We ran HSE on tetragonal ScPt2Hg in P4/mmm and found that its density of states within about 0.2 eV of the Fermi level is 0.325 states/eV per atom and its mean Fermi velocity is 7.434 10⁵ m/s.
We ran HSE on hexagonal Pd2BiTe in P-6m2 and found that its density of states within about 0.2 eV of the Fermi level is 0.385 states/eV per atom, its mean Fermi velocity is 6.598 10⁵ m/s, its shear modulus (Hill average) is 25.92 GPa, its Young's modulus (Hill average) is 71.81 GPa, its elastic constant C11 is 136.2 GPa and its elastic constant C12 is 102.0 GPa.
When Fe9Ge in C2/m (+2.4% uniaxial strain along [001]) is calculated with MS0, the density of states within about 0.2 eV of the Fermi level is 0.615 states/eV per atom, the spin polarisation near the Fermi level is 9.10 % and the largest spin moment on one atom is 2.413 μB.
We ran GAM on tetragonal Zr5Se4 in I4/m (uniaxially strained by +2% along [110]) and found that its density of states within about 0.2 eV of the Fermi level is 0.625 states/eV per atom.
When NbCo8 in I4/mmm is calculated with GGA-PBEsol, the density of states within about 0.2 eV of the Fermi level is 1.105 states/eV per atom, the spin polarisation near the Fermi level is -64.78 % and the largest spin moment on one atom is 1.450 μB.
We ran GGA-PBEsol on orthorhombic NbCr2B4 in Immm and found that its density of states within about 0.2 eV of the Fermi level is 0.666 states/eV per atom.
When tetragonal CoRh4 in I4/m is calculated with BLYP, the density of states within about 0.2 eV of the Fermi level is 1.588 states/eV per atom, the spin polarisation near the Fermi level is -4.58 % and the largest spin moment on one atom is 1.855 μB.
When tetragonal HfNi2Si2 in I4/mmm (uniaxially strained by +0.5% along [110]) is calculated with r²SCAN, the density of states within about 0.2 eV of the Fermi level is 0.482 states/eV per atom, the energy relative to the unstrained cell is 0.161 meV/atom and the uniaxial stress, positive in tension is 0.988 GPa.
When TiAgCuAl in F-43m (on the lattice of ScAgCuAl) is calculated with GGA-PBEsol, the density of states within about 0.2 eV of the Fermi level is 0.526 states/eV per atom, the mean Fermi velocity is 4.146 10⁵ m/s, the shear modulus (Hill average) is 30.64 GPa, the Young's modulus (Hill average) is 83.01 GPa, the elastic constant C11 is 107.7 GPa and the elastic constant C12 is 88.75 GPa.
We ran SCAN on orthorhombic WNb in Cmmm and found that its density of states within about 0.2 eV of the Fermi level is 0.622 states/eV per atom and its mean Fermi velocity is 7.556 10⁵ m/s.
We ran HSE12 on Nb2As2P in Cm (on the lattice of Mo2As2P) and found that its density of states within about 0.2 eV of the Fermi level is 0.338 states/eV per atom.
When MnCoGe in I4mm is calculated with GGA-PBEsol, the density of states within about 0.2 eV of the Fermi level is 0.752 states/eV per atom, the mean Fermi velocity is 2.748 10⁵ m/s, the spin polarisation near the Fermi level is -15.14 %, the shear modulus (Hill average) is 58.46 GPa, the elastic constant C12 is 112.0 GPa and the elastic constant C13 is 164.2 GPa.